Calculated properties

Within DFT-HSE06, lead-site aluminum (Al_Pb) (site 1 of 2) in F5 O2 Pb2 V1 (P1̄) (sublattice concentration 1/8) is found to have a lattice parameter along the a axis of 5.818 Å, a length of lattice vector b of 7.088 Å, a lattice parameter c of 8.256 Å, an average distance from the dopant site to its 8 nearest neighbors of 2.350 Å and a lattice volume change on a per-atom basis of -0.907 %. Sulfur-site nitrogen (N_S) in Cu2 Mg1 S2 Se2 Si1 (C2) (sublattice concentration 1/8) was studied in DFT (LDA), where its theoretical widest DOS gap near the Fermi level EF equals 1.112 eV and its theoretical energy separation between the highest filled and lowest empty states equals 0.000 eV. Within rVV10, ordered Zr₀.₇₅Ti₀.₂₅Te₃ (Cm) is found to have an electronic density of states near the Fermi level (within about 0.4 eV) of 0.365 states/eV per atom and a mixing energy relative to ZrTe₃ and TiTe₃ in the P21/m structure of 5.165 meV/atom. Within r2SCAN+D3(BJ), a sheet of S2 Ti1 (R3m) (layer number N = 1) is found to have a CBM depth below vacuum of 6.03 eV. Within r2SCAN+rVV10, the (010) face of Ca2 Cr1 Nb1 O6 (P2₁/c) (11.0-Å-thick slab) (remark: not the ground state) is found to have a maximum local spin moment of 2.494 μB. Al2 S3 (C2/m) was studied in DFT-HSE06, where its minimum nearest-neighbour distance equals 2.226 Å. Within r2SCAN+rVV10, silver-site lead (Pb_Ag) in Ag1 Co4 Hf1 (F4̄3m) (sublattice concentration 1/4) is found to have a substitution energy E_sub of 0.27 eV. Within PET-MAD-S 1.6 (machine-learned potential), the (10-10) surface of Ti2TaZn6 (P6/mmm) (18.9 Å film) is found to have a surface energy per unit area of 1.67 J/m^2. Within vdW-DF-cx, a (10-10) film of Sb2 Te1 Y3 (≈11-Å-thick layer, film plane {211} in the underlying cubic frame) is found to have a work function of 3.34 eV. Zr substituting for V (site 1 of 2) in Ta3NbV2C6 (P4mm) (1 in 8) was studied in DFT-HSE06, where its electronic density of states near the Fermi level (within about 0.4 eV) equals 0.286 states/eV per atom. Within DFT-PBEsol, Cd4OSe2S (Pc) is found to have a formation energy from the elements of -0.67 eV per atom. Within DFT-PBEsol, As1 Ni2 (Fm3̄m) is found to have an electronic density of states near the Fermi level (within about 0.4 eV) of 0.802 states/eV per atom.